Calculated properties

| crystal | system | theory | remark | reaction energy of the ligand's uptake [eV] |
|---|---|---|---|---|
| clean (0001)-oriented α-Al2O3 slab | reaction Al* + CH3SH(g) → Al(SCH3)* + H* (on O) at a top Al atom (originally bonded to 3 O), A = 1.37 nm² per surface cell | RPBE//r2SCAN+rVV10 | not checked against measurements | -0.99 |